Computed values

one-shot HSE06 on r2SCAN+rVV10 orbitals and geometries run on slab model of the tetragonal ZrO₂ (110) surface (P42/nmc, free-standing, 6 cation layers), indexed on a 3.6 × 3.6 × 5.2 Å cell, with 1 HCl taken up on each face per 26 Å² cell (remark: not checked against measurements) finished: energy of the crystal that it was cut from relative to the bulk monoclinic (P21/c) phase = 96.6 meV per cation